First-principles data

RuAl(110) (CsCl structure type) with a single O atom adsorbed per surface supercell, 101 Å² surface cell | r2SCAN | mean Al-O bond length at the interface with the substrate, added-atom bonds only: 1.79 Å | mean Ru-O bond length at the interface with the substrate, added-atom bonds only: 2.01 Å
bare AlN(10-10), band of the umbrella of CH3 bonded to N (mixed with the antisymmetric deformation of CH3 bonded to N; the lower in wavenumber of 2 such; one mode per cell) at the reacting site after the step SiMe3(NMe2) → SiMe3* + NMe2*, 0.9 nm² cell | r2SCAN+rVV10 (remark: the product may have lower forms) | contribution of the assigned motion to the band: 75 %
single Mo atom adsorbed on Ag(100) | r2SCAN+rVV10 | energy change on exchange with a surface atom: -0.515 eV
AlH2Cl adsorbed on Ir(111) | detailed balance with unit sticking on rev-vdW-DF2 (remark: this method missed its lab check on binding energies; a bond is so stretched that an adsorbate may be little more than its pieces) | log10 k_des(200 °C) in s⁻¹: -26.1 | log10 k_des(300 °C) in s⁻¹: -18.7 | log10 k_des(400 °C) in s⁻¹: -13.5
reaction Ru(cymene)* + O* → Ru* + cyclo[C(CH(CH3)2)CH(O)CHC(CH3)CHCH]* on Ru(0001), cymene: p-cymene | RPBE//rev-vdW-DF2 (remark: the saddle is only one stage's, and another may be higher; DFT didn't follow the whole path) | ETS − EIS, with the reactants adsorbed separately as the initial state: 2.89 eV
NH₂/NH-terminated β-Si₃N₄(0001) (6.0 NH₂ nm⁻², 6.0 NH nm⁻²), band of the N-H stretch of hydrogen-bonded NH bonded to two Si (one mode per cell) at the reacting site after the step N-H* + SiMe3Cl → N-SiMe3* + HCl, 1.5 nm² cell | PBEsol (remark: the product may have lower forms) | average length of the bonds undergoing the stretching vibration: 1.045 Å
protonolysis channel of the gas-phase Rh(CH₂CHCH₂)₃ + (CH₃)₂NNH₂ reaction leading to Rh(CH₃N(CH₃)NH)(CH₂CHCH₂)₂ + CH₃CHCH₂ | PW6B95-D3(BJ)//ωB97X-D3(BJ) (remark: the same calculation in ωB97M-V missed its lab check on activation energies) | ΔH‡ (298 K, singlet path, vs. separated reactants): 71.6 kJ mol⁻¹
the reaction CH2N* → CH2* + N* on Al/Sc-terminated Al3Sc(111) | rev-vdW-DF2 | dTS(C-N), breaking bond: 2.21 Å | absolute value of the transition-state imaginary frequency, frozen slab: 353 cm⁻¹ | net QTAIM charge on the adsorbate in the transition state: -2.63 e | zero-point energy correction to the forward activation energy: -0.09 eV